DFT results

aqueous cleavage of the Si-N bond of Si(OPO(OH)2)(OH)2-NHSiH3 (a cluster model of nitride in phosphoric acid) by F⁻, associative pathway, 3 additional explicit waters, etchant concentration 1 mol/L by LC-ωPBE-D3(BJ)/SMD//B3LYP-D4 (remark: this method missed its lab check) → relative Gibbs energy of the pre-reactive complex (25 °C, separated reactants as zero) -29.6 kJ/mol, G(TS1) − G(separated reactants) for Si–F bond formation with H transfer at 25 °C 2.3 kJ/mol, free-energy difference at 25 °C (first intermediate, an adduct, minus separated reactants) -33.9 kJ/mol, Gibbs energy ΔG at 25 °C of transition state 2 (2 hydrogen transfers) referenced to infinitely separated reactants -0.9 kJ/mol, free energy of intermediate 2 (an adduct) with respect to the isolated reactants at 25 °C -37.7 kJ/mol, Gibbs energy ΔG of the Si–N bond-breaking transition state TS3 at 25 °C referenced to infinitely separated reactants -22.0 kJ/mol
the aqueous cleavage of the Ge-H bond of Ge(GeH3)2(SiH3)-H (a cluster model of SiGe) by HF2⁻, 3 further explicit waters, etchant at 1 mol/L, direct path with no adduct by LC-ωPBE-D3(BJ)/SMD//B3LYP-D4 (remark: this method missed its lab check) → relative Gibbs energy of the pre-reactive complex (25 °C, separated reactants as zero) 25.9 kJ/mol, ΔG(separated reactants → TS) at 25 °C for Ge–H rupture accompanied by Ge–F formation and H transfer 142.8 kJ/mol, free energy of the product complex with respect to the isolated reactants at 25 °C 38.1 kJ/mol
the aqueous cleavage of the Si-N bond of SiH-NH at a corner of the cage Si4(NH)6, whose other corners bear H (a cluster model of silicon nitride) by HF2⁻, 3 further explicit waters, etchant at 1 mol/L, associative path by r2SCAN-D4/SMD//B3LYP-D4 (remark: this method missed its lab check) → relative Gibbs energy of the pre-reactive complex (25 °C, separated reactants as zero) 19.6 kJ/mol, free energy of the Si–F bond-forming transition state TS1 relative to the isolated reactants at 25 °C 29.0 kJ/mol, G_rel of the intermediate (adduct, 25 °C, separated reactants as reference) -31.8 kJ/mol, free energy of the product complex with respect to the isolated reactants at 25 °C -99.4 kJ/mol
aqueous-phase HF2⁻ attack cleaving the Hf–N linkage of the Hf(OH)3-NH2 cluster representing an oxidized hafnium nitride surface, explicit solvation by 3 further H2O, 1 mol dm⁻³ etchant, mechanism in which the metal first coordinates the new ligand by PBE0-D3(BJ)/SMD//B3LYP-D4 (remark: this method missed its lab check; includes the metal's uptake of water; the metal may hold too few waters) → relative Gibbs energy of the pre-reactive complex (25 °C, separated reactants as zero) -103.9 kJ/mol, free energy of the Hf–F bond-forming transition state TS1 relative to the isolated reactants at 25 °C -66.8 kJ/mol, relative free energy ΔG of IM1 at 25 °C (bond still intact, new ligand other than water at the metal centre, separated reactants taken as zero) -140.9 kJ/mol, G_rel(TS2) at 25 °C (Hf–F bond making, isolated reactants = 0) -100.2 kJ/mol, G_rel of intermediate 2 after coordination of a new non-water ligand to the metal and before bond cleavage (25 °C, reference: separated reactants) -170.7 kJ/mol, Gibbs energy ΔG of the Hf–N bond-breaking transition state TS3 at 25 °C referenced to infinitely separated reactants -119.9 kJ/mol
aqueous-phase Si–N bond breaking by H3PO4 in silicon nitride modeled by the Si(NHSiH3)(NH2)2-NH2 cluster, associative pathway, 3 additional explicit waters, etchant concentration 1 mol/L by ωB97M-V/C-PCM//B3LYP-D4 (remark: this method missed its lab check) → relative Gibbs energy of the pre-reactive complex (25 °C, separated reactants as zero) -7.2 kJ/mol, free energy of the Si–O bond-forming transition state TS1 relative to the isolated reactants at 25 °C 20.0 kJ/mol, free-energy difference at 25 °C (first intermediate, an adduct, minus separated reactants) 2.3 kJ/mol, free energy of intermediate 2 (an adduct) with respect to the isolated reactants at 25 °C -51.9 kJ/mol, ΔG(TS3, H transfer) vs. separated reactants at 25 °C -29.2 kJ/mol, Gibbs free energy change for forming the third intermediate (adduct) from the isolated reactants at 25 °C -30.3 kJ/mol
Si–Si bond oxidation in Si(OH)2F-SiH3 (Si cluster model) by aqueous HO2⁻, extra explicit H2O: 3, etchant: 1 mol/L, reaction type: multistep oxidation by DLPNO-CCSD(T)/CBS//B3LYP-D4 plus ωB97M-V/SMD solvation (remark: this method missed its lab check) → relative Gibbs energy of the pre-reactive complex (25 °C, separated reactants as zero) -24.6 kJ/mol, free energy of the Si–O bond-forming transition state TS1 relative to the isolated reactants at 25 °C 4.9 kJ/mol, G_rel of the intermediate (adduct, 25 °C, separated reactants as reference) -27.1 kJ/mol, free energy of the second transition state (Si–O bond forming, Si–Si and O–O bonds breaking, hydrogen transfer) with respect to the isolated reactants at 25 °C -1.5 kJ/mol, free energy of the product complex with respect to the isolated reactants at 25 °C -575.9 kJ/mol
Si-Si scission by HF(aq) (Si model cluster: Si(SiH3)2(OH)-SiH3), associative pathway, 2 additional explicit waters, etchant concentration 1 mol/L by PBE0-D3(BJ)/SMD//B3LYP-D4 (remark: this method missed its lab check) → relative Gibbs energy of the pre-reactive complex (25 °C, separated reactants as zero) 17.0 kJ/mol, Gibbs energy change at 25 °C on going from the separated reactants to transition state 1 (Si-F formation accompanied by 2 H transfers) 70.5 kJ/mol, G_rel of the intermediate (adduct, 25 °C, separated reactants as reference) 68.2 kJ/mol, ΔG‡ of TS2 for Si–Si scission with 2 H transfers at 25 °C, measured from the separated reactants 109.2 kJ/mol, free energy of the product complex with respect to the isolated reactants at 25 °C -61.7 kJ/mol
aqueous-phase Si–O bond scission in the SiO2 cluster model Si(OH)3-OSi(OH)3 by CH3COOH, associative pathway, 3 additional explicit waters, etchant concentration 1 mol/L by LC-ωPBE-D3(BJ)/SMD//B3LYP-D4 (remark: this method missed its lab check) → relative Gibbs energy of the pre-reactive complex (25 °C, separated reactants as zero) 9.1 kJ/mol, free energy of the Si–O bond-forming transition state TS1 relative to the isolated reactants at 25 °C 64.7 kJ/mol, free-energy difference at 25 °C (first intermediate, an adduct, minus separated reactants) 58.6 kJ/mol, Gibbs free energy of the second transition state (H transfer) relative to the separated reactants at 25 °C 70.6 kJ/mol, free energy of intermediate 2 (an adduct) with respect to the isolated reactants at 25 °C 70.3 kJ/mol, Gibbs energy ΔG of the Si–O bond-breaking transition state TS3 at 25 °C referenced to infinitely separated reactants 77.2 kJ/mol
oxidation of Si(SiH3)2(OH)-SiH3 (a cluster analogue of silicon) at its Si-Si linkage by H2O2 plus NH3 in aqueous media, 3 extra waters included explicitly, relative to the preassociated etchant at 1 M, multistep oxidation path by LC-ωPBE-D3(BJ)/SMD//B3LYP-D4 (remark: this method missed its lab check) → relative Gibbs energy of the pre-reactive complex (25 °C, separated reactants as zero) 13.4 kJ/mol, G(TS1) − G(separated reactants) for Si–O bond formation with H transfer at 25 °C 59.7 kJ/mol, G_rel of the intermediate (adduct, 25 °C, separated reactants as reference) 40.9 kJ/mol, free energy of the second transition state (Si–O bond forming, Si–Si and O–O bonds breaking, hydrogen transfer) with respect to the isolated reactants at 25 °C 71.3 kJ/mol, free energy of the product complex with respect to the isolated reactants at 25 °C -493.7 kJ/mol
the aqueous cleavage of the Si-Si bond of SiH(OH)-Si on an edge of a ten-atom cage cut from silicon and capped with H, as on a (100) face (a cluster model of silicon) by water, 3 further explicit waters, in pure water, direct path with no adduct by LC-ωPBE-D3(BJ)/SMD//B3LYP-D4 (remark: this method missed its lab check) → relative Gibbs energy of the pre-reactive complex (25 °C, separated reactants as zero) 10.9 kJ/mol, Gibbs energy of the first transition state relative to the separated reactants (Si-O forms, Si-Si breaks and 2 H transfers, 25 °C) 91.5 kJ/mol, Gibbs energy with respect to the infinitely separated reactants of the intermediate with the bond cleaved and a new group attached to the centre at 25 °C 90.1 kJ/mol, Gibbs energy ΔG at 25 °C of transition state 2 (2 hydrogen transfers) referenced to infinitely separated reactants 92.1 kJ/mol, free energy of the product complex with respect to the isolated reactants at 25 °C -51.5 kJ/mol
Si-O bond breaking by HF(aq) plus H3O⁺(aq) in SiO2 modeled as a Si(OH)3-OSi(OH)F2 cluster, reactants plus 3 explicit H2O, preformed etchant complex conc. 1 M, associative mechanism by r2SCAN-D4/SMD//B3LYP-D4 (remark: this method missed its lab check) → relative Gibbs energy of the pre-reactive complex (25 °C, separated reactants as zero) 17.7 kJ/mol, Gibbs energy change at 25 °C on going from the separated reactants to transition state 1 (Si-F formation accompanied by 2 H transfers) 53.0 kJ/mol, free-energy difference at 25 °C (first intermediate, an adduct, minus separated reactants) 12.2 kJ/mol, free energy of intermediate 2 (an adduct) with respect to the isolated reactants at 25 °C 22.1 kJ/mol, TS3 free energy vs. free reactants (H transfer with Si-O bond rupture, 25 °C) 34.4 kJ/mol, free energy of the product complex with respect to the isolated reactants at 25 °C 2.3 kJ/mol
Ge–O scission in GeH3-OH by H3PO4(aq), associative pathway, 3 additional explicit waters, etchant concentration 1 mol/L by r2SCAN-D4/SMD//B3LYP-D4 (remark: this method missed its lab check) → relative Gibbs energy of the pre-reactive complex (25 °C, separated reactants as zero) 10.1 kJ/mol, Gibbs energy change at 25 °C on going from the separated reactants to transition state 1 (Ge-O formation accompanied by 2 H transfers) 46.1 kJ/mol, G_rel of the intermediate (adduct, 25 °C, separated reactants as reference) 47.8 kJ/mol, free energy of the second transition state (Ge–O bond breaking and hydrogen transfer) with respect to the isolated reactants at 25 °C 43.6 kJ/mol
Si–Si bond oxidation in Si(SiH3)(OH)2-SiH3 (Si cluster model) by aqueous HO2⁻, extra explicit H2O: 3, etchant: 1 mol/L, reaction type: multistep oxidation by PBE0-D3(BJ)/SMD//B3LYP-D4 (remark: this method missed its lab check) → relative Gibbs energy of the pre-reactive complex (25 °C, separated reactants as zero) -20.0 kJ/mol, free energy of the Si–O bond-forming transition state TS1 relative to the isolated reactants at 25 °C 19.5 kJ/mol, G_rel of the intermediate (adduct, 25 °C, separated reactants as reference) 5.2 kJ/mol, free energy of the second transition state (formation of the Si-O bond, cleavage of the Si-Si and O-O bonds and 3 hydrogen transfers) with respect to the isolated reactants at 25 °C 7.5 kJ/mol, free energy of the product complex with respect to the isolated reactants at 25 °C -540.9 kJ/mol
the aqueous cleavage of the Si-Si bond of SiH(SiH3)(OH)-SiH3 (a cluster model of silicon) by H3PO4, 3 further explicit waters, etchant at 1 mol/L, direct path with no adduct by LC-ωPBE-D3(BJ)/SMD//B3LYP-D4 (remark: this method missed its lab check) → relative Gibbs energy of the pre-reactive complex (25 °C, separated reactants as zero) 26.4 kJ/mol, activation free energy with respect to the isolated reactants at 25 °C (Si–Si scission with Si–O formation and 2 H transfers) 120.7 kJ/mol, free energy of the product complex with respect to the isolated reactants at 25 °C -62.9 kJ/mol
ethylenediamine-promoted Si–O bond hydrolysis of the SiO2 cluster model Si(OH)3-OSi(OH)3 in water, associative pathway, 3 additional explicit waters, etchant concentration 1 mol/L by ωB97M-V/C-PCM//B3LYP-D4 (remark: this method missed its lab check) → relative Gibbs energy of the pre-reactive complex (25 °C, separated reactants as zero) 5.3 kJ/mol, G(TS1) − G(separated reactants) for Si–O bond formation with H transfer at 25 °C 35.2 kJ/mol, G_rel of the intermediate (adduct, 25 °C, separated reactants as reference) 35.1 kJ/mol, relative free energy of TS2 at 25 °C (Si-O cleavage, separated reactants taken as zero) 43.4 kJ/mol, free energy of the product complex with respect to the isolated reactants at 25 °C 0.7 kJ/mol
cleavage of the Si–Br bond by water, assisted by HF, in the SiH(SiH3)2–Br cluster model of halogen-etched silicon in aqueous solution, associative pathway, 3 additional explicit waters, etchant concentration 1 mol/L by ωB97M-V/SMD//B3LYP-D4 (remark: this method missed its lab check) → relative Gibbs energy of the pre-reactive complex (25 °C, separated reactants as zero) 29.2 kJ/mol, G_rel of the intermediate (adduct, 25 °C, separated reactants as reference) 20.5 kJ/mol, ΔG‡ of TS2 (Si–Br scission with 2 H transfers, 25 °C) measured from the separated reactants 22.5 kJ/mol, free energy of the product complex with respect to the isolated reactants at 25 °C 7.9 kJ/mol